| Formula | Space group | System | Theory | Remark | Result |
|---|---|---|---|---|---|
| AlN | P63mc | cleavage through a sheet of C on N sites in the (10-10) plane, wurtzite structure, 1.62 C per nm² or 1 per 4 primitive cells of the plane, neutral cell, cut between atomic planes 1.79 Å apart, with Al and N outermost on both sides | r²SCAN | on a k-mesh that may miss the band edges | calculated bandgap at a rigid opening displacement of 0.25 Å 0.77 eV; calculated bandgap at a rigid opening displacement of 0.45 Å 0.72 eV; calculated bandgap at a rigid opening displacement of 0.65 Å 0.72 eV; calculated bandgap at a rigid opening displacement of 0.9 Å 0.76 eV; calculated bandgap at a rigid opening displacement of 1.4 Å 0.83 eV; calculated bandgap at a rigid opening displacement of 2.2 Å 0.78 eV |
| InP | F-43m | ordered alloy with Te on 1 of 8 P sites, neutral In8P7Te cell of symmetry F-43m, in tension along [111], other stresses relaxed | r²SCAN | on a k-mesh that may miss the band edges | calculated band gap at 0% tensile strain (highest occupied to lowest unoccupied level, zero if the solute adds carriers) 0.00 eV; calculated band gap at 1% tensile strain (highest occupied to lowest unoccupied level, zero if the solute adds carriers) 0.00 eV; calculated band gap at 2.5% tensile strain (highest occupied to lowest unoccupied level, zero if the solute adds carriers) 0.00 eV; calculated band gap at 5% tensile strain (highest occupied to lowest unoccupied level, zero if the solute adds carriers) 0.00 eV; calculated band gap at 7.5% tensile strain (highest occupied to lowest unoccupied level, zero if the solute adds carriers) 0.00 eV; calculated band gap at 10% tensile strain (highest occupied to lowest unoccupied level, zero if the solute adds carriers) 0.00 eV |